- bare C54-TiSi2(001), Sn atom (bonded to 2 N, and to 2 Si of the surface) of intact adsorbed Sn(NMe2)4, coverage 0.64 per nm²: r²SCAN+rVV10 (remark: the thin slab distorts; the surface is metastable, as it has a lower form; partly dissociated, with a bond stretched by over 18%; at best metastable, as a reacted form is lower) bond length Sn-N 2.08 Å, bond length Sn-Si (to the surface) 2.79 Å, height above the adsorbate-free surface's top heavy atom 2.3 Å